Simulation summary

cesium hexafluoroplatinate(IV) (space group P-3m1) by rSCAN -> theoretical Eg^dir 3.187 eV
HfAuCuIn (space group F-43m) by PBEsol+SOC -> average DOS within approximately ±0.2 eV of the Fermi level 0.345 states/eV per atom